| compound | method | remark | result |
|---|---|---|---|
| CuZn(110)/LaScO<sub>3</sub>(001) interface | r2SCAN+rVV10 with HSE06 band edges | - | electron barrier 2.43 eV |
| CuZn/Ge(100) interface | r2SCAN with HSE06 band edges | this method failed its lab check | electron barrier 0.53 eV; hole barrier 0.12 eV |
| Pnma NiSi(001) on I4/mmm Ca4Bi2O(001) | r2SCAN+rVV10 with HSE06 band edges | this method failed a lab check: a barrier's change between two metals on one substrate | electron barrier 0.73 eV; hole barrier 0.19 eV |
| Ba/CdZnTe<sub>2</sub>(110) interface | r2SCAN with HSE06 band edges | this method failed a lab check: a barrier's change between two contacts on one III–V crystal; this method failed a lab check: a barrier's change between two nitrides or other such compounds on Si or Ge | electron barrier 0.42 eV; hole barrier 1.06 eV |
| PdSi/AlAs(001) interface | r2SCAN with HSE06 band edges | this method failed a lab check: a barrier's change between two contacts on one III–V crystal; this method failed a lab check: a barrier's change between two nitrides or other such compounds on Si or Ge | electron barrier 0.96 eV; hole barrier 1.03 eV |
| I4/mcm Pt3Ge(101) on Pm-3m BaSnO3(100) | r2SCAN+rVV10 with HSE06 band edges | this method failed a lab check: a barrier's change between two metals on one substrate | electron barrier 0.14 eV; hole barrier 2.45 eV |
| tetragonal YSi<sub>2</sub>(001)/ZnSnAs<sub>2</sub>(110) interface | r2SCAN+rVV10 with HSE06 band edges | this method failed a lab check: a barrier's change between two metals on one substrate | electron barrier 0.17 eV; hole barrier 0.47 eV |
| ScCo/diamond(111) interface | r2SCAN with HSE06 band edges | this method failed its lab check | electron barrier 3.93 eV; hole barrier 1.37 eV |
| Nb<sub>3</sub>Os/c-BN(110) interface | r2SCAN with HSE06 band edges | this method failed its lab check | electron barrier 2.97 eV; hole barrier 2.81 eV |
| Os(0001)/LiNbO<sub>3</sub>(11−20) interface | r2SCAN+rVV10 with HSE06 band edges | - | electron barrier 1.38 eV |
| W<sub>5</sub>Si<sub>3</sub>(110)/AgInSe<sub>2</sub>(110) interface | r2SCAN+rVV10 with HSE06 band edges | this method failed a lab check: a barrier's change between two metals on one substrate | electron barrier -0.37 eV; hole barrier 1.25 eV |
| P4/mmm NbIr(101) on I-42d AgInSe2(101) | r2SCAN+rVV10 with HSE06 band edges | this method failed a lab check: a barrier's change between two metals on one substrate | electron barrier 0.00 eV; hole barrier 0.88 eV |